r2SCAN-D4//ωB97X-D3(BJ) run on the gas-phase dissociative ionization e⁻ + Htfac → CH3C(O)CHCCF3⁺ (as loosely held pieces) + OH + 2 e⁻, parent molecule: trifluoroacetylacetone (enol) finished: thermodynamic threshold energy at 0 K = 12.93 eV
B2GP-PLYP-D3(BJ)//ωB97X-D3(BJ) run on the gas-phase dissociative electron attachment e⁻ + SnF3(NH2) → SnF2(NH2)⁻ + F (remark: not checked against measurements) finished: thermodynamic threshold energy at 0 K = 1.36 eV
PBE0-D3(BJ)//ωB97X-D3(BJ) run on neutral loss of OH on electron ionization of gaseous MgCl(OH) (products: MgCl⁺ + OH + 2 e⁻) (remark: not checked against measurements) finished: thermodynamic threshold energy at 0 K = 12.20 eV
B2GP-PLYP-D3(BJ)//ωB97X-D3(BJ) run on the gas-phase ion-pair formation e⁻ + Ni(EtCp) → Ni⁺ + EtCp⁻ + e⁻ (remark: not checked against measurements) finished: thermodynamic threshold energy at 0 K = 8.70 eV
PBE0-D3(BJ)//ωB97X-D3(BJ) run on the gas-phase dissociative ionization e⁻ + GeH3(NH2) → GeH3⁺ + NH2 + 2 e⁻ (remark: not checked against measurements) finished: thermodynamic threshold energy at 0 K = 11.44 eV
PBE0-D3(BJ)//ωB97X-D3(BJ) run on dissociative electron attachment to gas-phase Zn(NH2)2 producing Zn(NH2)⁻ and NH2 (remark: not checked against measurements) finished: thermodynamic threshold energy at 0 K = 2.36 eV
r2SCAN-D4//ωB97X-D3(BJ) run on gas-phase dissociative ionization e⁻ + tBuCHO → CH3C(CH2)(CH3)CHO⁺ (rearranged) + H + 2 e⁻, parent molecule: 2,2-dimethylpropanal finished: thermodynamic threshold energy at 0 K = 10.73 eV
ωB97M-V//ωB97X-D3(BJ) run on dissociative electron attachment to gas-phase SbOF2 yielding SbF2⁻ + O (remark: not checked against measurements) finished: thermodynamic threshold energy at 0 K = 1.75 eV
r2SCAN-D4//ωB97X-D3(BJ) run on the gas-phase dissociative ionization e⁻ + SiHClBrI → SiHBrI + Cl⁺ + 2 e⁻ (remark: not checked against measurements) finished: thermodynamic threshold energy at 0 K = 17.44 eV
ωB97M-V//ωB97X-D3(BJ) run on gas-phase dissociative electron attachment e⁻ + SnMe3Ph → SnMe3⁻ + Ph (remark: not checked against measurements) finished: thermodynamic threshold energy at 0 K = 1.87 eV
PBE0-D3(BJ)//ωB97X-D3(BJ) run on gas-phase dissociative ionization e⁻ + PhEt → Ph⁺ + C2H5 + 2 e⁻, parent molecule: ethylbenzene finished: thermodynamic threshold energy at 0 K = 12.45 eV
PBE0-D3(BJ)//ωB97X-D3(BJ) run on dissociative electron capture by gaseous ZnCl(NC4H8) to give Zn(NC4H8) + Cl⁻, ligand: pyrrolidino (remark: not checked against measurements) finished: thermodynamic threshold energy at 0 K = 0.99 eV
PBE0-D3(BJ)//ωB97X-D3(BJ) run on gas-phase ion-pair formation e⁻ + 2-C5F8 → CF3CF2CCCF2⁺ + F⁻ + e⁻, parent molecule: octafluoro-2-pentyne (remark: not checked against measurements) finished: thermodynamic threshold energy at 0 K = 10.08 eV
CCSD(T)//ωB97X-D3(BJ) run on gas-phase ion-pair formation e⁻ + AlMe3(OH2) → AlMe2(OH2)⁺ + CH3⁻ + e⁻ (remark: not checked against measurements) finished: thermodynamic threshold energy at 0 K = 8.59 eV
B2GP-PLYP-D3(BJ)//ωB97X-D3(BJ) run on dissociative electron capture by gaseous CClI3 to give CI3 + Cl⁻ (remark: not checked against measurements) finished: thermodynamic threshold energy at 0 K = -0.74 eV
r2SCAN-D4//ωB97X-D3(BJ) run on the gas-phase dissociative electron attachment e⁻ + (SiH3)2O → SiH3⁻ + SiH3O (remark: not checked against measurements) finished: thermodynamic threshold energy at 0 K = 3.87 eV
r2SCAN-D4//ωB97X-D3(BJ) run on the gas-phase dissociative electron attachment e⁻ + SeH(NEtMe) → Se(NEtMe) + H⁻ (remark: not checked against measurements) finished: thermodynamic threshold energy at 0 K = 1.93 eV
r2SCAN-D4//ωB97X-D3(BJ) run on dissociative electron capture by gaseous P(O)H to give PH + O⁻ (remark: not checked against measurements) finished: thermodynamic threshold energy at 0 K = 4.18 eV
B2GP-PLYP-D3(BJ)//ωB97X-D3(BJ) run on gas-phase dissociative electron attachment e⁻ + PtHMe3 → PtMe3⁻ + H (remark: not checked against measurements) finished: thermodynamic threshold energy at 0 K = 0.34 eV
B2GP-PLYP-D3(BJ)//ωB97X-D3(BJ) run on gas-phase dissociative electron attachment e⁻ + SbH2(NMe2) → SbH2⁻ + NMe2 (remark: not checked against measurements) finished: thermodynamic threshold energy at 0 K = 0.81 eV
r2SCAN-D4//ωB97X-D3(BJ) run on gas-phase ion-pair formation e⁻ + TeCl(SMe) → TeCl⁻ + SMe⁺ + e⁻ (remark: not checked against measurements) finished: thermodynamic threshold energy at 0 K = 9.04 eV
PBE0-D3(BJ)//ωB97X-D3(BJ) run on polar dissociation of an isolated MoHF2 molecule to MoF2⁺ and H⁻ by electron impact (remark: not checked against measurements) finished: thermodynamic threshold energy at 0 K = 10.79 eV
B2GP-PLYP-D3(BJ)//ωB97X-D3(BJ) run on gas-phase dissociative electron attachment e⁻ + Ru(cod)(CO)3 → Ru(cod)(CO)2⁻ + CO, cod: 1,5-cyclooctadiene (remark: not checked against measurements) finished: thermodynamic threshold energy at 0 K = 0.36 eV
CCSD(T)//ωB97X-D3(BJ) run on dissociative ionization of gaseous RhI(CO)2 by electron impact to give RhI(CO) + CO⁺ + 2 e⁻ (remark: not checked against measurements; a ground state's spin is unsure) finished: thermodynamic threshold energy at 0 K = 16.02 eV
ωB97M-V//ωB97X-D3(BJ) run on gas-phase dissociative ionization e⁻ + GaMe(nBu) → GaMe⁺ + nBu + 2 e⁻ (remark: not checked against measurements) finished: thermodynamic threshold energy at 0 K = 9.01 eV
PBE0-D3(BJ)//ωB97X-D3(BJ) run on gas-phase dissociative electron attachment e⁻ + ZnMe(OAc) → ZnMe⁻ + OAc (remark: not checked against measurements) finished: thermodynamic threshold energy at 0 K = 3.56 eV
CCSD(T)//ωB97X-D3(BJ) run on dissociative ionization of gaseous Co(CO)2 by electron impact to give Co(CO) + CO⁺ + 2 e⁻ (remark: not checked against measurements) finished: thermodynamic threshold energy at 0 K = 15.94 eV
ωB97M-V//ωB97X-D3(BJ) run on the gas-phase dissociative electron attachment e⁻ + AsOF3 → AsOF2 + F⁻ (remark: not checked against measurements; unsure, as CCSD(T) disagrees) finished: thermodynamic threshold energy at 0 K = 0.91 eV
ωB97M-V//ωB97X-D3(BJ) run on gas-phase dissociative electron attachment e⁻ + ZrCl(OMe)2 → Zr(OMe)2 + Cl⁻ (remark: not checked against measurements; a ground state's spin is unsure; spin-contaminated) finished: thermodynamic threshold energy at 0 K = 1.85 eV
ωB97M-V//ωB97X-D3(BJ) run on gas-phase dissociative electron attachment e⁻ + Ga(NHMe)3 → Ga(NHMe)2 + NHMe⁻ (remark: not checked against measurements) finished: thermodynamic threshold energy at 0 K = 3.10 eV
PBE0-D3(BJ)//ωB97X-D3(BJ) run on gas-phase ion-pair formation e⁻ + CF3CHFCHF2 → CHF2CHF⁻ (as loosely held pieces) + CF3⁺ + e⁻, parent molecule: 1,1,1,2,3,3-hexafluoropropane (remark: not checked against measurements) finished: thermodynamic threshold energy at 0 K = 11.18 eV
CCSD(T)//ωB97X-D3(BJ) run on gas-phase dissociative electron attachment e⁻ + SiMe2Br2 → SiMeBr2⁻ + CH3 (remark: not checked against measurements) finished: thermodynamic threshold energy at 0 K = 1.46 eV